1. rhombohedral FeCl<sub>2</sub>F<sub>6</sub> (R-3, #148), pressure: 4.5 GPa: rev-vdW-DF2 near-Fermi-level density of states (DOS, window half-width ≈ 0.2 eV) 0.527 states/eV per atom, spin polarization around the Fermi energy 94.13 %, maximum atom-resolved spin moment 2.170 μ_B
2. HfAu4Zn (C2/m): r²SCAN near-Fermi-level density of states (DOS, window half-width ≈ 0.2 eV) 0.296 states/eV per atom, modulus of rigidity (Hill average) 41.11 GPa, polycrystalline Young's modulus (Hill) 112.9 GPa, Voigt-Reuss-Hill Poisson ratio ν<sub>VRH</sub> 0.372, aggregate compressional wave velocity V<sub>P</sub> 3.518 km s⁻¹, transverse wave speed c<sub>T</sub> in a polycrystalline solid 1.586 km s⁻¹
3. tetragonal BaAlTe<sub>2</sub>F (P4/mmm, #123): HSE06 near-Fermi-level density of states (DOS, window half-width ≈ 0.2 eV) 0.148 states/eV per atom
4. Ta5Rh (Cmmm), +1% uniaxial strain along [100]: r²SCAN near-Fermi-level density of states (DOS, window half-width ≈ 0.2 eV) 0.688 states/eV per atom, energy relative to the unstrained structure 0.793 meV/atom, uniaxial stress (+ tensile, − compressive) 1.592 GPa